DFT results

Calculations on the gas-phase dissociative ionization e⁻ + Ni(EtCp)F → Ni(EtCp) + F⁺ + 2 e⁻ with ωB97M-V//ωB97X-D3(BJ) (remark: not checked against measurements) yield a thermochemical threshold Eth(0 K) of 22.62 eV.
With ωB97M-V//ωB97X-D3(BJ), we obtain for the electron-attachment-induced cleavage of vapor-phase SO(OH)2 into neutral S(OH)2 and the atomic oxygen anion (parent molecule: sulfurous acid) (remark: not checked against measurements) a thermochemical threshold Eth(0 K) of 3.45 eV.
Calculations on the electron-attachment-induced cleavage of vapor-phase WF4(OH) into neutral WF3(OH) and the atomic fluorine anion with ωB97M-V//ωB97X-D3(BJ) (remark: not checked against measurements) yield a thermochemical threshold Eth(0 K) of 1.44 eV.
Calculations on the gas-phase dissociative ionization e⁻ + iPr-amd → (CH3)2CHNC(CH3)NC(CH3)2 + H⁺ + 2 e⁻ (parent molecule: the neutral radical of the N,N'-diisopropylacetamidinato ligand) with r2SCAN-D4//ωB97X-D3(BJ) (remark: not checked against measurements) yield a thermochemical threshold Eth(0 K) of 15.07 eV.
Calculations on the gas-phase dissociative electron attachment e⁻ + Al(acac)3 → Al(acac)2 + acac⁻ (acac: acetylacetonato) with r2SCAN-D4//ωB97X-D3(BJ) (remark: not checked against measurements) yield a thermochemical threshold Eth(0 K) of 1.56 eV.
With ωB97M-V//ωB97X-D3(BJ), we obtain for W(CO)2(N2)⁻ formation from gaseous W(CO)3(N2) by electron-induced dipolar dissociation with loss of CO⁺ (remark: not checked against measurements) a thermochemical threshold Eth(0 K) of 15.01 eV.
With PBE0-D3(BJ)//ωB97X-D3(BJ), we obtain for the gas-phase ion-pair formation e⁻ + AlMe3(py) → AlMe2(py)⁺ + CH3⁻ + e⁻ (py: pyridine) (remark: not checked against measurements) a thermochemical threshold Eth(0 K) of 8.03 eV.
With ωB97M-V//ωB97X-D3(BJ), we obtain for the NH3⁺ + B + 2e⁻ fragmentation channel of gas-phase B(NH3) under electron ionization (remark: not checked against measurements; the neutral has a lower form) a thermochemical threshold Eth(0 K) of 10.66 eV.
Calculations on the gas-phase ion-pair formation e⁻ + Si(CH2SiMe3)F3 → Si(CH2SiMe3)F2⁺ (rearranged) + F⁻ + e⁻ with ωB97M-V//ωB97X-D3(BJ) (remark: not checked against measurements) yield a thermochemical threshold Eth(0 K) of 9.11 eV.
With r2SCAN-D4//ωB97X-D3(BJ), we obtain for the gas-phase dissociative ionization e⁻ + EtCOOH → CH2C(O)OH⁺ (rearranged) + CH3 + 2 e⁻ (parent molecule: propionic acid) a thermochemical threshold Eth(0 K) of 11.77 eV.
Calculations on the gas-phase dissociative ionization e⁻ + GeF4(thf) → GeF3(thf)⁺ + F + 2 e⁻ (thf: tetrahydrofuran) with PBE0-D3(BJ)//ωB97X-D3(BJ) (remark: not checked against measurements) yield a thermochemical threshold Eth(0 K) of 11.76 eV.
With ωB97M-V//ωB97X-D3(BJ), we obtain for the electron-induced cleavage of a free GeH2(PH3) molecule into neutral GeH2, the PH3⁺ fragment ion and 2 outgoing electrons (remark: not checked against measurements) a thermochemical threshold Eth(0 K) of 10.60 eV.
Calculations on the gas-phase EI fragmentation CrO2F + e⁻ → [CrOF]⁺ + O + 2e⁻ with CCSD(T)//ωB97X-D3(BJ) (remark: not checked against measurements; some of this molecule's thresholds have a large triples correction; spin-contaminated) yield a thermochemical threshold Eth(0 K) of 14.12 eV.
Calculations on the dissociative (e,2e) reaction of gas-phase PtOBr2 leading to neutral PtOBr and the Br⁺ ion with r2SCAN-D4//ωB97X-D3(BJ) (remark: not checked against measurements; includes a large, rough spin-orbit shift; a ground state's spin is unsure) yield a thermochemical threshold Eth(0 K) of 13.81 eV.
With r2SCAN-D4//ωB97X-D3(BJ), we obtain for the gas-phase ion-pair process e⁻ + B(SiH3)Cl2 → BCl2⁺ + SiH3⁻ + e⁻ (remark: not checked against measurements) a thermochemical threshold Eth(0 K) of 9.56 eV.
Calculations on the dissociative (e,2e) reaction of gas-phase LaBr2(NH2) leading to neutral LaBr(NH2) and the Br⁺ ion with B2GP-PLYP-D3(BJ)//ωB97X-D3(BJ) (remark: not checked against measurements) yield a thermochemical threshold Eth(0 K) of 16.42 eV.
Calculations on the gas-phase dissociative electron attachment e⁻ + InMe2(SiMe3) → InMe2⁻ + SiMe3 with B2GP-PLYP-D3(BJ)//ωB97X-D3(BJ) (remark: not checked against measurements) yield a thermochemical threshold Eth(0 K) of 1.42 eV.
With PBE0-D3(BJ)//ωB97X-D3(BJ), we obtain for the gas-phase dissociative electron attachment e⁻ + FeS → Fe + S⁻ (remark: not checked against measurements) a thermochemical threshold Eth(0 K) of 1.31 eV.
With B2GP-PLYP-D3(BJ)//ωB97X-D3(BJ), we obtain for the gas-phase dissociative ionization e⁻ + MoCp2Br2 → MoCp2Br + Br⁺ + 2 e⁻ (remark: not checked against measurements) a thermochemical threshold Eth(0 K) of 14.29 eV.
Calculations on the gas-phase ion-pair process e⁻ + NiF(OH) → NiF⁺ + OH⁻ + e⁻ with B2GP-PLYP-D3(BJ)//ωB97X-D3(BJ) (remark: not checked against measurements) yield a thermochemical threshold Eth(0 K) of 11.55 eV.
With ωB97M-V//ωB97X-D3(BJ), we obtain for the gas-phase dissociative ionization e⁻ + SnEt3 → SnEt2⁺ + C2H5 + 2 e⁻ (remark: not checked against measurements) a thermochemical threshold Eth(0 K) of 8.90 eV.
With PBE0-D3(BJ)//ωB97X-D3(BJ), we obtain for the gas-phase dissociative ionization e⁻ + FeCp(SiH3)(CO)2 → Fe(SiH3)(CO)2 + Cp⁺ + 2 e⁻ (remark: not checked against measurements; the double hybrid and the other functionals disagree; a ground state's spin is unsure) a thermochemical threshold Eth(0 K) of 12.35 eV.
With PBE0-D3(BJ)//ωB97X-D3(BJ), we obtain for the gas-phase dissociative electron attachment e⁻ + Ta(CH2Ph)Cl4 → TaCl4 + CH2Ph⁻ (remark: not checked against measurements) a thermochemical threshold Eth(0 K) of 1.17 eV.
Calculations on the gas-phase ion-pair formation e⁻ + Mo(MeCp)(CO)2(NO) → Mo(MeCp)(CO)2⁺ + NO⁻ + e⁻ with PBE0-D3(BJ)//ωB97X-D3(BJ) (remark: not checked against measurements; a ground state's spin is unsure) yield a thermochemical threshold Eth(0 K) of 10.06 eV.